First-principles data

| crystal | symmetry | case | method | remark | result |
|---|---|---|---|---|---|
| reaction [Al(OH)3–OSi(OH)3]⁻(aq) + HF(aq) (Al–O cleavage, Al silicate cluster model) | - | 3 further explicit waters, etchant at 1 mol/L, a path on which the metal first binds the new group | B3LYP-D4/C-PCM | this method missed its lab check; the metal has fewer neighbors than in many solids, so may react far more easily than its film; the metal may hold too few waters; ωB97M-V's barriers on metals are below measured ones; forms with a further bridge, which can be much lower, were left out | G(top) − G(bottom) at 25 °C for the two points that set the ωB97M-V barrier 67.9 kJ/mol |
| gas-phase reaction CH3CH2OH + Si(CH3)(OSiH3)3 → CH4 + Si(OSiH3)3(OCH2CH3) | - | second reactant: a molecular model of a methyl; surface modeled: a low-k organosilicate | r2SCAN-D4//ωB97X-D3(BJ) | not checked against measurements | activation enthalpy at 298 K relative to the separated reactants on the singlet surface 144.3 kJ/mol |
| bulk ZrF4 crystal | C2/c | etch reaction ZrF4(s) + 2 NH3(g) → ZrF4(NH3)2(g) | r2SCAN+rVV10 | - | overall reaction energy per removed atom 0.67 eV |
| amorphous TiO2 with 4.1 OH/nm² | - | reaction [C4H10O3P]H* + HfCl4 → [C4H10O3P]HfCl3* + HCl at a full inhibitor layer of butylphosphonic acid (bound by BuPO3H2 + OH* → PC4H10O3* + H2O; 3.4 per nm²), less one molecule per cell,, 1.46 nm² cell | r2SCAN+rVV10 | not checked against measurements; an unconfirmed saddle; one patch of a glass that a learned potential made; the reference layer relaxed to a lower form | transition-state energy relative to the separated reactants -0.64 eV; activation barrier from the adsorbed state 0.72 eV |
| Al self-interstitial atom diffusing along the Σ5 (310) symmetric [001] tilt grain boundary in NiAl with the CsCl structure | - | - | RPBE | not checked against measurements | ΔEm ([001]) 1.04 eV |
| H2F3⁻-mediated Si–O bond scission in the SiO2 model cluster Si(OH)3-OSiH3 in water | - | 3 further explicit waters, etchant at 1 mol/L, associative path | PBE0-D3(BJ)/SMD//B3LYP-D4 | this method missed its lab check | Gibbs energy change ΔG for forming the prereaction complex from the separated reactants at 25 °C 5.9 kJ/mol; G_rel of the Si–F bond-forming, H-transfer transition state TS1 (25 °C, zero at separated reactants) 54.1 kJ/mol; relative free energy ΔG of the adduct IM1 at 25 °C (separated reactants taken as zero) 27.3 kJ/mol; ΔG‡(TS2, H transfer) measured from the separated reactants at 25 °C 32.5 kJ/mol; ΔG(IM2) relative to isolated reactants (adduct, T = 25 °C) 30.4 kJ/mol; ΔG(separated reactants → H-transfer TS3) at 25 °C 41.6 kJ/mol |
| gas-phase reaction IrCl3 + H2 → IrHCl2 + HCl | - | - | transition-state theory on ωB97M(2)//ωB97M-V | not checked against measurements; oxidative addition wasn't searched | log10 of the effective first-order rate constant in s⁻¹ for 100 Pa of coreactant at 200 °C 0.7; log10 of the effective first-order rate constant in s⁻¹ for 100 Pa of coreactant at 300 °C 1.4; log10 of the effective first-order rate constant in s⁻¹ for 100 Pa of coreactant at 400 °C 1.9 |
| beta-Si3N4 | - | Ti_Si defect, charge -1, spin 1/2, about Cs symmetry, nucleus: Si with 4 N at 1.68 to 1.76 Å, 3.0 Å from the atom with the most spin, mean of 2 alike | HSE06 | the isotropic part lacks core polarization | smallest-magnitude principal value of the ²⁹Si hyperfine tensor -15.3 MHz; ²⁹Si principal hyperfine coupling constant (intermediate in magnitude) -16.4 MHz; largest-magnitude principal value of the ²⁹Si hyperfine tensor -17.3 MHz |
| an interstitial O2 molecule in amorphous Ga-Zn oxide (Ga:Zn = 1:2) | - | at a site beside a void where it rests at charge 0 as a triplet O2 molecule, with O bonded to no metal, and O bonded to Zn at 2.48 Å | r2SCAN | a learned potential made the glass; not checked against measurements, and a related check on crystals missed; one site in one model; includes a lasting rearrangement of the glass | (0/-2) CTL below the CBM 0.48 eV; (0/-1) CTL below the CBM 0.46 eV; (-1/-2) CTL below the CBM 0.49 eV |
| hexafluorobutadiene adsorbed on bare Si0.5Ge0.5(100), with buckled dimers (p(2×2)) | - | coverage 0.82 per nm², intact | r2SCAN+rVV10 | one random arrangement of the alloy | adsorbate charge state from Bader charge analysis (net charge, electron gain negative) -1.18 e; adsorption-induced change in vacuum level, ΔE_vac 0.51 eV |
| carbon-doped oxide (SiCOH) with one CH3 for every three Si (amorphous Si30C10O55H30 model) | - | reaction Si-O + HCl → Si-Cl + H-O of one molecule with one Si-O bond, at one 1.63 Å bond picked as typical, with the attacked Si bonded to 3 O and 1 C, and the leaving O to 2 Si at an angle of 144° to the bond | transition-state theory on r2SCAN+rVV10 | not checked against measurements; the glass is a bond-switching model; the highest of 2 saddles; no tunnelling or back reaction | log10 prefactor (s⁻¹, incl. ZPE term, 25 °C) 11.6; lg k at 400 °C (rate constant k in s⁻¹, reactant molecule already beside the bond) 2.0; base-10 logarithm of the per-bond reaction rate in s⁻¹ under equilibrium with the gas phase (p = 1 bar, T = 400 °C) -7.9; log10 prefactor (s⁻¹, incl. ZPE term, 400 °C) 12.2; lg k at 900 °C (rate constant k in s⁻¹, reactant molecule already beside the bond) 6.6; base-10 logarithm of the per-bond reaction rate in s⁻¹ under equilibrium with the gas phase (p = 1 bar, T = 900 °C) -2.1 |
| short-circuited thin-film capacitor of (001)-oriented P4mm PbTiO3 contacted by the RuO2 planes of two SrRuO3(001) electrodes | - | 17 cation planes thick, ending in PbO, cubic perovskite SrRuO3 strained to fit the film, abrupt single-domain model, with Ba in place of all the outermost cations at its top interface, polarized away from the top interface, planes counted from the interface that the polarization points away from | r2SCAN+rVV10 | not checked against measurements | electronic density of states D(EF) in cation layer 1 0.022 per eV per cation; electronic density of states D(EF) in cation layer 2 0.0048 per eV per cation; electronic density of states D(EF) in cation layer 3 0.00072 per eV per cation; electronic density of states D(EF) in cation layer 4 0.00010 per eV per cation; electronic density of states D(EF) in cation layer 5 3.2e-05 per eV per cation; electronic density of states D(EF) in cation layer 6 5e-06 per eV per cation |
| GaN | - | Li_Ga defect, charge +1, spin 3/2, about Cs symmetry, nucleus: Ga with 4 N at 1.93 to 1.96 Å, 1.96 Å from the atom with the most spin, mean of 2 alike | r2SCAN on HSE06 geometries | a lower, rearranged state exists; the ground state is unsure; the isotropic part lacks core polarization; in a test radical the isotropic part was over 25% off the all-electron value | isotropic hf interaction constant a of ⁶⁹Ga -34.6 MHz; anisotropic part (A∥ − a_iso)/2 of the ⁶⁹Ga hyperfine interaction 0.56 MHz |
| amorphous In-Zn-O with In:Zn = 1:3 | - | O atom (bonded to 2 In and 2 Zn; 3.89 Å from the defect) at interstitial H (charge +1; as a hydroxyl; nearest metals Zn at 2.3 Å, Zn at 2.4 Å, Zn at 2.5 Å, Zn at 2.6 Å and Zn at 2.7 Å) | HSE06 on r2SCAN geometries | such values missed their lab check; a learned potential made the glass | ¹⁷O quadrupolar coupling constant C_Q 2.58 MHz |
| unsupported (100) nanosheet comprising 6 cationic layers of orthorhombic Pca21-HfO2 | - | polar axis c, with 2 × (O added as a peroxide) on each face per 25 Å² cell | r2SCAN+rVV10 | not checked against measurements | polar displacement in the middle of the film as a fraction of the bulk value, along the bulk displacement direction 90 %; abs. IP polar displacement, cations vs. anions, film center 0.259 Å; out-of-plane polar displacement of cations relative to anions at the film centre (magnitude) 0.000 Å |
| glassy InGaZnO4 | - | O atom (bonded to 2 In, 1 Ga and 1 Zn; 3.86 Å from the defect) at interstitial H (charge -1; as a hydroxyl; nearest metals Zn at 2.4 Å, Zn at 2.5 Å, In at 2.6 Å, Zn at 3.0 Å and Ga at 3.4 Å) | r2SCAN | not checked against measurements; a learned potential made the glass; metals trap two of the electrons, and in HSE06 such forms are almost never as stable as charge +1; without the cell's charged background, about 0.2 eV higher per unit of positive charge; with the core hole its sign may differ | initial-state oxygen 1s core-electron binding energy minus its mean value in the film without defects 0.07 eV; initial-state oxygen 1s core-electron binding energy minus that of the same atom without the defect -0.41 eV |